Simulation summary

vdW-DF-C09 predicts that ZrSeTe (P3m1) has a density of states within about 0.2 eV of the Fermi energy of 0.225 states/eV per atom and an average vF of 4.017 10⁵ m/s.
r2SCAN meta-GGA predicts that a (010)-oriented MoPt2-type VPt2 surface (9.6 Å slab) has a density of states within about 0.2 eV of the Fermi energy of 1.081 states/eV per atom.
DFT (PBEsol) predicts that a (110)-oriented RuPt4 surface (#139) (7.8 Å slab) has a density of states within about 0.2 eV of the Fermi energy of 1.422 states/eV per atom.
RPBE gives a (110)-oriented ordered Zr0.5Ti0.5Si2 surface (#22) (6.4 Å slab) a density of states within about 0.2 eV of the Fermi energy of 0.515 states/eV per atom.
r2SCAN meta-GGA gives a (001)-oriented PdSn4 surface (#68) (9.8 Å slab) a density of states within about 0.2 eV of the Fermi energy of 0.538 states/eV per atom.
DFT-LDA predicts that a (010)-oriented TiSi surface (#65) (12.4 Å slab) has a density of states within about 0.2 eV of the Fermi energy of 0.680 states/eV per atom.
r2SCAN meta-GGA gives a (100)-oriented WGeSi surface (#107) (9.8 Å slab) a density of states within about 0.2 eV of the Fermi energy of 0.554 states/eV per atom.
DFT (PBEsol) gives the (0001) surface of D019 Fe3Ga (P63/mmc) (4.1 Å film) a density of states within about 0.2 eV of the Fermi energy of 1.201 states/eV per atom, a DOS spin polarization near EF of -61.21 % and a largest atomic spin magnetic moment of 2.439 Bohr magnetons.
DFT (PBEsol) gives TiVSi4 (F222) a density of states within about 0.2 eV of the Fermi energy of 0.338 states/eV per atom.
DFT-LDA gives a (100)-oriented Ti3CN2 surface (#12) (13.5 Å slab) a density of states within about 0.2 eV of the Fermi energy of 0.352 states/eV per atom.
DFT (PBE) gives a (100)-oriented Ir2Pd surface (#139) (5.5 Å slab) a density of states within about 0.2 eV of the Fermi energy of 1.888 states/eV per atom.
DFT (PBE) predicts that the (100) surface of Ag3Sb (Pmmn) (9.6 Å film) has a density of states within about 0.2 eV of the Fermi energy of 0.211 states/eV per atom.
DFT (PBEsol) gives L12 PrPt3 (Pm-3m) a density of states within about 0.2 eV of the Fermi energy of 2.166 states/eV per atom, an average vF of 1.081 10⁵ m/s, a DOS spin polarization near EF of 85.72 % and a largest atomic spin magnetic moment of 1.537 Bohr magnetons.
DFT (PBEsol) predicts that a (001)-oriented SnBi surface (#64) (13.0 Å slab) (remark: doubtful) has a density of states within about 0.2 eV of the Fermi energy of 0.507 states/eV per atom.
DFT (PBEsol) predicts that a (010)-oriented PtNiSi2 surface (#26) (11.6 Å slab) has a density of states within about 0.2 eV of the Fermi energy of 0.488 states/eV per atom.
DFT (PBE) gives a (10-10)-oriented Ba2TiNbS6 surface (#164) (17.3 Å slab) a density of states within about 0.2 eV of the Fermi energy of 0.107 states/eV per atom.
DFT (PBEsol) gives a (110)-oriented film of TaC (thickness ~8 Å, Nb replacing the outermost Ta atoms) (remark: doubtful) a density of states within about 0.2 eV of the Fermi energy of 0.478 states/eV per atom.
DFT (PBEsol) gives a (11-20)-oriented Hf2Zr2C3N surface (#166) (6.5 Å slab) a density of states within about 0.2 eV of the Fermi energy of 0.340 states/eV per atom.
DFT (PBE) gives a (110)-oriented TiMoGe2Si2 surface (#22) (8.4 Å slab) a density of states within about 0.2 eV of the Fermi energy of 0.578 states/eV per atom.
DFT-LDA gives a (100)-oriented ordered Ta0.5Nb0.5As0.5P0.5 surface (#44) (10.2 Å slab) a density of states within about 0.2 eV of the Fermi energy of 0.503 states/eV per atom.
DFT (PBE) predicts that the (10-10) surface of W2Mo (P-3m1) (3.9 Å film) has a density of states within about 0.2 eV of the Fermi energy of 1.017 states/eV per atom.
DFT-LDA predicts that the (010) surface of TiMo (Cmme) (9.1 Å film) has a density of states within about 0.2 eV of the Fermi energy of 1.428 states/eV per atom.
r²SCAN+rVV10 predicts that a (110)-oriented Heusler VMn2Al surface (#225) (6.2 Å slab) (remark: doubtful) has a density of states within about 0.2 eV of the Fermi energy of 0.577 states/eV per atom, a DOS spin polarization near EF of -29.33 % and a largest atomic spin magnetic moment of 3.318 Bohr magnetons.
DFT (PBEsol) gives rutile CrO2 a density of states within about 0.2 eV of the Fermi energy of 0.258 states/eV per atom, a DOS spin polarization near EF of 100 % and a largest atomic spin magnetic moment of 1.994 Bohr magnetons.
DFT-LDA predicts that an atomically thin sheet of TaSe2 (#194) (number of layers: 5) has a density of states within about 0.2 eV of the Fermi energy of 0.806 states/eV per atom.
DFT-LDA predicts that TaNb2C3 (#164) has a density of states within about 0.2 eV of the Fermi energy of 0.343 states/eV per atom.
optB88-vdW gives a (001)-oriented MnP-type PtSi surface (9.0 Å slab) a density of states within about 0.2 eV of the Fermi energy of 0.458 states/eV per atom.
DFT (PBE) predicts that hcp Rh (#194) has a density of states within about 0.2 eV of the Fermi energy of 1.736 states/eV per atom and an average vF of 3.894 10⁵ m/s.
DFT (PBEsol) gives a (110)-oriented Fe2PtPd surface (#47) (4.3 Å slab) a density of states within about 0.2 eV of the Fermi energy of 0.894 states/eV per atom, a DOS spin polarization near EF of -64.58 % and a largest atomic spin magnetic moment of 3.008 Bohr magnetons.
r2SCAN meta-GGA predicts that rock-salt LaSb (Fm-3m) has a density of states within about 0.2 eV of the Fermi energy of 0.092 states/eV per atom.
DFT (PBE) gives a (100)-oriented PdNiGeSi surface (#31) (3.4 Å slab) a density of states within about 0.2 eV of the Fermi energy of 0.478 states/eV per atom.
DFT-LDA gives Mg (#166) a density of states within about 0.2 eV of the Fermi energy of 0.375 states/eV per atom.